Computed values

* gas-phase oxidative-addition TS for RhCl₃ + NH₃ → RhH(NH₂)Cl₃, along the triplet reaction coordinate: ωB97X-D3(BJ) d(N–H) of the breaking bond 1.67 angstrom, order of the breaking nitrogen-hydrogen bond from Mayer analysis 0.24, incipient Rh–N bond distance 1.94 angstrom, Rh–N Mayer bond order (forming bond) 0.82, incipient Rh–H bond distance 1.55 angstrom, Rh–H Mayer bond order (forming bond) 0.71
* transition state of the gas-phase oxidative addition Ir(C2H4)Cp + NH3 → IrH(C2H4)(NH2)Cp, on the singlet surface: ωB97X-D3(BJ) d(N–H) of the breaking bond 1.43 angstrom, order of the breaking nitrogen-hydrogen bond from Mayer analysis 0.27, incipient Ir–N bond distance 2.12 angstrom, Ir–N Mayer bond order (forming bond) 0.64, incipient Ir–H bond distance 1.61 angstrom, Ir–H Mayer bond order (forming bond) 0.64